## Ge dangling bond bonded to two Si atoms and one Ge atom near the interface between SiO2 and fully relaxed Si0.5Ge0.5(001), 0.9 Å into the Si0.5Ge0.5 from interface 1, total charge 0, reaction: Ge• + HCl → Ge-Cl + H
HISS results
remark: one path at one site in one model; the released atom ends up bonded, not free; an end point may not be fully relaxed; the path dips below its end; the products have a lower arrangement; not checked against measurements
final-state energy relative to the isolated neutral dangling bond and gas-phase HCl: 0.66 eV